Calculated properties

| Compound | Symmetry | Theory | Remark | Barrier to splitting adsorbed H2 in r2SCAN [eV] | Barrier to splitting gaseous H2 in r2SCAN [eV] | Energy of H2's fragments side by side in r2SCAN [eV] | Transition-state energy for splitting H2 in r2SCAN [eV] |
|---|---|---|---|---|---|---|---|
| ThCu4Al8 (100) surface | I4/mmm | r2SCAN | on the ThAl4 side of (100), next to Al and Th | 0.68 | 0.503 | -0.07 | 0.50 |